With r2SCAN+D3(BJ), we obtain for monoclinic C5H4F2OS2 in C2/c a G_VRH of 4.29 GPa, an aggregate Young's modulus Y (VRH) of 10.87 GPa and a Poisson's ratio from the Hill-averaged bulk and shear moduli of 0.267.

With AM05, we obtain for AuAg3 in Pmm2 a G_VRH of 36.32 GPa, an aggregate Young's modulus Y (VRH) of 99.27 GPa, a Poisson's ratio from the Hill-averaged bulk and shear moduli of 0.366, an isotropic aggregate VP of 3.677 km/s, a transverse acoustic velocity vT in polycrystalline form of 1.688 km/s and a θD from the mean sound velocity of 220.4 K.

With PET-OMat-S (machine-learned potential), we obtain for hexagonal La3ScSb5 in P6_3/mcm a G_VRH of 31.69 GPa, an aggregate Young's modulus Y (VRH) of 80.54 GPa, an elastic constant C11 of 107.0 GPa, an elastic constant C12 of 43.81 GPa, an elastic constant C13 of 27.86 GPa and an elastic constant C33 of 114.5 GPa.

With DFT (r2SCAN), we obtain for hexagonal CaAl2Bi2 in P6_3/mmc (at the lattice parameters of CaIn2Bi2) a G_VRH of 20.65 GPa, an aggregate Young's modulus Y (VRH) of 48.12 GPa, an elastic constant C11 of 55.61 GPa, an elastic constant C12 of 10.54 GPa, an elastic constant C13 of 8.22 GPa and an elastic constant C33 of 50.57 GPa.

Calculations on Y2Zn2Cd in P4/mbm (on the lattice of Y2Zn2In) with DFT (r2SCAN) yield a G_VRH of 37.84 GPa, an aggregate Young's modulus Y (VRH) of 95.24 GPa, an elastic constant C11 of 114.3 GPa, an elastic constant C12 of 35.70 GPa, an elastic constant C13 of 49.32 GPa and an elastic constant C33 of 94.29 GPa.

With MACE-MPA-0 (machine-learned potential), we obtain for tetragonal MnGaAl2 in I4/mmm a G_VRH of 64.56 GPa, an aggregate Young's modulus Y (VRH) of 157.1 GPa, an elastic constant C11 of 165.4 GPa, an elastic constant C12 of 72.77 GPa, an elastic constant C13 of 36.79 GPa and an elastic constant C33 of 209.0 GPa.

Calculations on rhombohedral Mg2Hf7O16 in R-3 with SevenNet-0 (machine-learned potential) yield a G_VRH of 72.80 GPa, an aggregate Young's modulus Y (VRH) of 191.5 GPa, an elastic constant C11 of 265.8 GPa, an elastic constant C12 of 132.5 GPa, an elastic constant C13 of 122.4 GPa and an elastic constant C33 of 270.2 GPa.

Calculations on rhombohedral ScIn3S6 in R32 (R32 atomic arrangement with 50% mixed pairs) with PET-MAD-S 1.6 (machine-learned potential) yield a G_VRH of 27.23 GPa, an aggregate Young's modulus Y (VRH) of 73.43 GPa, a highest phonon frequency at q = 0 for the cell used in the calculation of 342.6 cm⁻¹, a relative energy E_rel (reference: R3 ordering) of -0.606 meV/atom, a Poisson's ratio from the Hill-averaged bulk and shear moduli of 0.348 and an isotropic aggregate VP of 5.170 km/s.

With PET-OMAD-S (machine-learned potential), we obtain for rhombohedral In2Ga2Sb3As in R3m a G_VRH of 22.35 GPa, an aggregate Young's modulus Y (VRH) of 57.58 GPa, an elastic constant C11 of 76.27 GPa, an elastic constant C12 of 28.76 GPa, an elastic constant C13 of 26.36 GPa and an elastic constant C33 of 92.91 GPa.

With PET-OMAD-S (machine-learned potential), we obtain for TaRh4Al5 in P4/mmm a G_VRH of 95.82 GPa, an aggregate Young's modulus Y (VRH) of 244.9 GPa, an elastic constant C11 of 309.4 GPa, an elastic constant C12 of 114.5 GPa, an elastic constant C13 of 138.0 GPa and an elastic constant C33 of 256.2 GPa.

Calculations on tetragonal Be4MgTe5 in I-4m2 with PET-OMat-S+D3(BJ) (machine-learned potential) yield a G_VRH of 29.54 GPa, an aggregate Young's modulus Y (VRH) of 75.06 GPa, an elastic constant C11 of 102.5 GPa, an elastic constant C12 of 18.56 GPa, an elastic constant C13 of 39.72 GPa and an elastic constant C33 of 90.05 GPa.

With PET-OMAD-S (machine-learned potential), we obtain for Cd3Sn3Se5Te in C2/m a G_VRH of 24.77 GPa, an aggregate Young's modulus Y (VRH) of 64.24 GPa, a Poisson's ratio from the Hill-averaged bulk and shear moduli of 0.297, an isotropic aggregate VP of 3.563 km/s, a transverse acoustic velocity vT in polycrystalline form of 1.915 km/s and a θD from the mean sound velocity of 218.0 K.

Calculations on tetragonal FeO4 in I-42m with r2SCAN+D3(BJ) yield a G_VRH of 7.96 GPa, an aggregate Young's modulus Y (VRH) of 20.59 GPa, an elastic constant C11 of 35.03 GPa, an elastic constant C12 of 2.61 GPa and an elastic constant C13 of 10.56 GPa.

With PET-MAD-S 1.6 (machine-learned potential), we obtain for orthorhombic ZrIrSi in Pnma (at the lattice parameters of NbIrSi) a G_VRH of 112.2 GPa, an aggregate Young's modulus Y (VRH) of 292.5 GPa, a Poisson's ratio from the Hill-averaged bulk and shear moduli of 0.304, an isotropic aggregate VP of 5.832 km/s, a transverse acoustic velocity vT in polycrystalline form of 3.096 km/s and a θD from the mean sound velocity of 420.2 K.

With DFT (PBEsol), we obtain for LiAgAl2Se4 in I-4 (on the lattice of LiAgGa2Se4) a G_VRH of 18.10 GPa, an aggregate Young's modulus Y (VRH) of 48.13 GPa, an elastic constant C11 of 63.88 GPa, an elastic constant C12 of 37.13 GPa and an elastic constant C13 of 40.45 GPa.

With PET-OMAD-S (machine-learned potential), we obtain for trigonal Ta4W5 in P-3m1 a G_VRH of 77.14 GPa, an aggregate Young's modulus Y (VRH) of 208.8 GPa, an elastic constant C11 of 339.3 GPa, an elastic constant C12 of 188.1 GPa, an elastic constant C13 of 185.6 GPa and an elastic constant C33 of 339.7 GPa.

Calculations on monoclinic AgZn2InSe4 in Pm with PET-OMat-S (machine-learned potential) yield a G_VRH of 18.03 GPa, an aggregate Young's modulus Y (VRH) of 48.02 GPa, a Poisson's ratio from the Hill-averaged bulk and shear moduli of 0.332, an isotropic aggregate VP of 3.680 km/s, a transverse acoustic velocity vT in polycrystalline form of 1.847 km/s and a θD from the mean sound velocity of 207.4 K.

Calculations on Al4PAsSb2 in Amm2 (at 1 GPa) with MACE-MPA-0 (machine-learned potential) yield a G_VRH of 30.71 GPa, an aggregate Young's modulus Y (VRH) of 80.51 GPa, a Poisson's ratio from the Hill-averaged bulk and shear moduli of 0.311, an isotropic aggregate VP of 5.445 km/s, a transverse acoustic velocity vT in polycrystalline form of 2.852 km/s and a θD from the mean sound velocity of 324.2 K.

With MACE-MPA-0 (machine-learned potential), we obtain for cubic HfCoCu4 in F-43m a G_VRH of 62.37 GPa, an aggregate Young's modulus Y (VRH) of 165.0 GPa, an elastic constant C11 of 246.8 GPa, an elastic constant C12 of 109.2 GPa, an elastic constant C44 of 58.40 GPa and a Poisson's ratio from the Hill-averaged bulk and shear moduli of 0.323.

Calculations on Hf3Fe in P4/mmm with MACE-MPA-0 (machine-learned potential) yield a G_VRH of 41.01 GPa, an aggregate Young's modulus Y (VRH) of 109.2 GPa, an energy relative to the Cmcm phase of 45.46 meV/atom, a Poisson's ratio from the Hill-averaged bulk and shear moduli of 0.331, an isotropic aggregate VP of 3.516 km/s and a transverse acoustic velocity vT in polycrystalline form of 1.767 km/s.

With PET-OMat-S (machine-learned potential), we obtain for tetragonal CaMgSb in I4/mmm a G_VRH of 28.67 GPa, an aggregate Young's modulus Y (VRH) of 70.05 GPa, an elastic constant C11 of 77.53 GPa, an elastic constant C12 of 35.74 GPa, an elastic constant C13 of 15.97 GPa and an elastic constant C33 of 87.75 GPa.

Calculations on tetragonal PdAu6Al in P4/mmm with EAM (force field) yield a G_VRH of 29.61 GPa, an aggregate Young's modulus Y (VRH) of 83.39 GPa, an elastic constant C11 of 174.5 GPa, an elastic constant C12 of 139.9 GPa, an elastic constant C13 of 140.0 GPa and an elastic constant C33 of 172.8 GPa.

Calculations on rhombohedral VCo5Al2 in R-3m with MACE-MPA-0 (machine-learned potential) yield a G_VRH of 67.72 GPa, an aggregate Young's modulus Y (VRH) of 183.2 GPa, an elastic constant C11 of 339.0 GPa, an elastic constant C12 of 159.9 GPa, an elastic constant C13 of 123.1 GPa and an elastic constant C33 of 371.9 GPa.

With DFT (PBEsol), we obtain for orthorhombic RbK3I4 in Cmmm (at the lattice parameters of RbTl3I4) a G_VRH of 6.35 GPa, an aggregate Young's modulus Y (VRH) of 16.65 GPa, a Poisson's ratio from the Hill-averaged bulk and shear moduli of 0.311, an isotropic aggregate VP of 2.588 km/s and a transverse acoustic velocity vT in polycrystalline form of 1.356 km/s.